Calculations on an In atom (bonded to 5 O; 3.47 Å from the defect) at interstitial H (charge -1; as H on metal; nearest metals Ga at 1.8 Å, In at 1.9 Å, Zn at 3.0 Å, In at 3.4 Å and In at 3.4 Å) in In-Ga-Zn oxide (amorphous, 3:1:1 metal atomic ratio) with HSE06 on r2SCAN geometries (remark: such values missed their lab check, which had only other elements; a learned potential made the glass; usually not the lowest form at this charge) yield a ¹¹⁵In NMR quadrupolar coupling parameter C_Q of 209 MHz. With HSE06 on r2SCAN geometries, we obtain for an In atom (bonded to 5 O; to 6 O without the defect; 3.93 Å from the defect) at an O vacancy (charge +2; the missing O was bonded to 4 In and 1 Zn; nearest metals In at 2.3 Å, In at 2.3 Å, Zn at 2.4 Å, In at 2.4 Å and In at 2.5 Å) in amorphous oxide of In and Zn in the atomic ratio 2:1 (remark: such values missed their lab check, which had only other elements; a learned potential made the glass) a ¹¹⁵In NMR quadrupolar coupling parameter C_Q of -158 MHz. Calculations on an In atom (bonded to 6 O at 2.12 to 2.33 Å) in amorphous In2O3 (defect-free, quenched sample 5) with DFT (r2SCAN) (remark: such values missed their lab check, which had only other elements; a learned potential made the glass) yield a ¹¹⁵In NMR quadrupolar coupling parameter C_Q of 120 MHz and a η_Q of 0.54. Calculations on an In atom (bonded to 6 O; 3.46 Å from the defect) at an O vacancy with one H 2.3 Å away (charge -1; as H on metal; the missing O was bonded to 1 In and 2 Zn; the metals nearest to the vacant site are Zn at 1.5 Å, Zn at 1.6 Å, In at 1.8 Å, In at 3.0 Å and In at 3.7 Å) in amorphous In-Zn oxide (In:Zn = 5:1) with LAK on r2SCAN geometries (remark: such values missed their lab check, which had only other elements; a learned potential made the glass; it may ionize in a larger cell; metals trap two of the electrons, and in HSE06 such forms are almost never as stable as charge +1) yield a ¹¹⁵In NMR quadrupolar coupling parameter C_Q of -272 MHz. Calculations on an In atom (bonded to 4 O; 3.83 Å from the defect) at interstitial H (charge -1; as a hydroxyl; nearest metals Ga at 2.3 Å, Zn at 2.5 Å, Zn at 2.8 Å, Ga at 2.9 Å and In at 2.9 Å) in amorphous In-Ga-Zn oxide (In:Ga:Zn = 2:3:1) with LAK on r2SCAN geometries (remark: such values missed their lab check, which had only other elements; a learned potential made the glass; it may ionize in a larger cell; metals trap two of the electrons, and in HSE06 such forms are almost never as stable as charge +1; the sign means little, as η is near 1) yield a ¹¹⁵In NMR quadrupolar coupling parameter C_Q of -115 MHz. Calculations on an In atom (bonded to 5 O at 2.06 to 2.25 Å) in amorphous oxide of In and Ga in the atomic ratio 2:1 (defect-free, quenched sample 6) with HSE06 on r2SCAN geometries (remark: such values missed their lab check, which had only other elements; a learned potential made the glass) yield a ¹¹⁵In NMR quadrupolar coupling parameter C_Q of 185 MHz. With LAK on r2SCAN geometries, we obtain for an In atom (with a share of the trapped electrons; neighbours O at 2.05, 2.09 and 2.23 Å; nearest metal Ga at 2.62 Å; 2.1 Å from the defect) at an O vacancy holding one H (charge -1; as H on metal; the missing O was bonded to 2 In, 1 Ga and 1 Zn; nearest metals Ga at 2.1 Å, In at 2.1 Å, Zn at 2.5 Å, In at 2.5 Å and In at 3.6 Å) in In-Ga-Zn oxide (amorphous, 3:2:1 metal atomic ratio) (remark: such values missed their lab check, which had only other elements; a learned potential made the glass; metals trap two of the electrons, and in HSE06 such forms are almost never as stable as charge +1; includes a lasting rearrangement of the glass) a ¹¹⁵In NMR quadrupolar coupling parameter C_Q of -422 MHz and a η_Q of 0.66. With HSE06 on r2SCAN geometries, we obtain for an In atom (bonded to 5 O and 1 H; to 6 O without the defect; 1.98 Å from the defect) at an O vacancy holding two H (charge +2; as one H on metal and a hydroxyl; the missing O was bonded to 1 In and 2 Ga; nearest metals Ga at 1.9 Å, In at 2.2 Å, Ga at 2.5 Å, Ga at 2.8 Å and Ga at 3.6 Å) in amorphous oxide of In and Ga in the atomic ratio 1:2 (remark: such values missed their lab check, which had only other elements; a learned potential made the glass) a ¹¹⁵In NMR quadrupolar coupling parameter C_Q of -133 MHz. With DFT (r2SCAN), we obtain for an In atom (bonded to 5 O at 2.03 to 2.18 Å) in amorphous oxide of In and Zn in the atomic ratio 1:1 (defect-free, quenched sample 5) (remark: such values missed their lab check, which had only other elements; a learned potential made the glass) a ¹¹⁵In NMR quadrupolar coupling parameter C_Q of -156 MHz and a η_Q of 0.50. Calculations on an In atom (bonded to 5 O at 1.97 to 2.37 Å) in In-Ga-Zn oxide (amorphous, 10:1:1 metal atomic ratio) (defect-free, quenched sample 5) with HSE06 on r2SCAN geometries (remark: such values missed their lab check, which had only other elements; a learned potential made the glass) yield a ¹¹⁵In NMR quadrupolar coupling parameter C_Q of -398 MHz. Calculations on an In atom (bonded to 5 O; to 6 O without the defect; 3.42 Å from the defect) at an O vacancy (charge +2; the missing O was bonded to 2 In and 1 Ga; nearest metals In at 2.3 Å, Ga at 2.3 Å, In at 2.4 Å, Ga at 3.2 Å and In at 3.4 Å) in amorphous oxide of In and Ga in the atomic ratio 3:1 with HSE06 on r2SCAN geometries (remark: such values missed their lab check, which had only other elements; a learned potential made the glass; includes a lasting rearrangement of the glass) yield a ¹¹⁵In NMR quadrupolar coupling parameter C_Q of -266 MHz. With DFT (r2SCAN), we obtain for an In atom (bonded to 6 O at 2.12 to 2.34 Å) in In-Ga-Zn oxide (amorphous, 2:1:1 metal atomic ratio) (defect-free, quenched sample 8) (remark: such values missed their lab check, which had only other elements; a learned potential made the glass) a ¹¹⁵In NMR quadrupolar coupling parameter C_Q of 203 MHz and a η_Q of 0.83.